With DFT (LDA), we obtain for a sheet of platinum disulphide (PtS$_{2}$) (space group P6$_{3}$mc) (4 layers) (remark: doubtful) an EA of 5.31 eV.
With DFT (r2SCAN), we obtain for a (001) film of HfSnO4 (about 10 Å thick (on the ordered crystal's own axes)) an EA of 4.14 eV.
Calculations on the In$_{5}$NP$_{2}$Sb$_{2}$(11$\bar{2}$0) surface (space group R3m) (4.2 Å film) with r²SCAN+SOC yield an EA of 3.66 eV.
Calculations on the HfNH(110) surface (space group F$\bar{4}$3m) (10.4 Å film) with sX-LDA yield an EA of 2.80 eV.
Calculations on the In$_{2}$Ga$_{2}$PSb$_{3}$(11$\bar{2}$0) surface (space group P3m1) (10.8 Å film) with hybrid DFT (HSE06) yield an EA of 3.68 eV.
Calculations on the KNaTeBr$_{6}$(11$\bar{2}$0) surface (space group P312) (11.0 Å film) with hybrid DFT (HSE06) yield an EA of 4.98 eV.
With DFT (LDA), we obtain for the (010) surface of bismuth orthoniobate (BiNbO$_{4}$) (space group C2/c) (11.2 Å film) an EA of 5.02 eV.
With AM05, we obtain for the (110) surface of barium chromate(VI) (BaCrO$_{4}$) (space group I4$_{1}$/amd) (5.6 Å film) an EA of 3.45 eV.
With HISS, we obtain for a sheet of Re$_{2}$SSe$_{3}$ (space group P$\bar{1}$) (1 layer) an EA of 3.96 eV.
With HSE06+D3, we obtain for a sheet of Zr$_{4}$S$_{7}$Se (space group Cm) (2 layers) an EA of 5.12 eV.
Calculations on the (010) surface of rubidium calcium tin selenide (Rb$_{2}$CaSn$_{2}$Se$_{4}$) (space group C2/m) (8.3 Å film) with BEEF-vdW yield an EA of 3.22 eV.
With hybrid DFT (HSE06), we obtain for the GaAl$_{4}$AsSb$_{4}$(100) surface (space group Imm2) (6.4 Å film) an EA of 4.73 eV.
Calculations on the BaGaSbF(101) surface (space group P4/nmm) (8.3 Å film) with hybrid DFT (HSE06) yield an EA of 3.38 eV.
Calculations on the (110) surface of rhodium tin telluride (RhSnTe) (space group P2$_{1}$/c) (8.8 Å film) with HISS+SOC (remark: doubtful) yield an EA of 4.81 eV.
Calculations on the wurtzite-stannite Ag$_{2}$ZnSiS$_{4}$(110) surface (10.0 Å film) with hybrid DFT (HSE06) yield an EA of 3.15 eV.
With r²SCAN+rVV10, we obtain for the (110) surface of cubic MnK2H6 (space group Fm-3m) (5.7-Å-thick slab) an EA of 2.40 eV.
With HLE16, we obtain for the (001) surface of RaAg2SiSe4 (space group I222) (4.2 Å film) an EA of 3.68 eV.
With WC, we obtain for the SrH$_{4}$N$_{2}$(001) surface (space group I4$_{1}$/amd) (13.6 Å film) an EA of 1.86 eV.
Calculations on the (100) surface of matlockite-type BaFCl (space group P4/nmm) (4.4 Å film) with hybrid DFT (HSE06) yield an EA of 1.37 eV.
Calculations on the (11-20) surface of Sr2ScBiO6 (space group R-3) (5.8 Å film) with DFT (r2SCAN) yield an EA of 3.88 eV.
With WC, we obtain for the Cd$_{2}$Zn$_{2}$S$_{3}$Te(11$\bar{2}$0) surface (space group R3m) (8.1 Å film) an EA of 3.79 eV.
With DFT (LDA), we obtain for the (100) surface of dilithium cyanamide (Li$_{2}$CN$_{2}$) (space group I4/mmm) (3.7 Å film) an EA of 1.60 eV.
Calculations on the (100) surface of lead tin sulfide (PbSn$_{4}$S$_{5}$) (space group I4) (4.6 Å film) with DFT-PBEsol yield an EA of 4.22 eV.
With DFT-PBEsol, we obtain for the (100) surface of lithium uranium oxide (Li$_{3}$UO$_{4}$) (space group I4/mmm) (4.4 Å film) an EA of 2.03 eV.
Calculations on the (100) surface of magnesium mercury selenide (MgHg$_{2}$Se$_{3}$) (space group Imm2) (4.3 Å film) with DFT-PBEsol yield an EA of 4.00 eV.
With HISS, we obtain for the SrHOCl(11$\bar{2}$0) surface (space group P6$_{3}$mc) (4.1 Å film) an EA of 1.51 eV.
Calculations on a sheet of RhSbS3 (space group P21/m) (1 layer) with r²SCAN+D3(BJ)+SOC yield an EA of 4.74 eV.
Calculations on a sheet of AgInP$_{2}$Se$_{6}$ (space group P$\bar{3}$1c) (2 layers) with r²SCAN+D3(BJ) yield an EA of 4.45 eV.
Calculations on neutral antisite C on the N sublattice (C$_{N}$) in a sheet of CuC$_{4}$N$_{2}$H$_{4}$Cl$_{2}$ (26-atom cell) with r²SCAN+rVV10 yield an EA of 4.88 eV.
With DFT (r2SCAN), we obtain for the (100) surface of barite (barium sulphate) (8.8 Å film) an EA of 0.79 eV.
With DFT-PBEsol, we obtain for the MgB$_{2}$C$_{2}$(001) surface (space group Pnnm) (9.7 Å film) an EA of 3.79 eV.
Calculations on the Hg$_{2}$SeTe(100) surface (space group P$\bar{4}$m2) (6.7 Å film) with HISS+SOC yield an EA of 4.17 eV.